COOH adsorbed on Ir(111) precovered with 1.9 (MeCp) per nm², 1.61 nm² cell | rev-vdW-DF2 | minimum adsorbate–surface O–Ir distance 2.22 Å | minimum adsorbate–surface C–Ir distance 1.98 Å | maximum O-C bond length within the adsorbate 1.34 Å | d(O–H) in the adsorbate 0.98 Å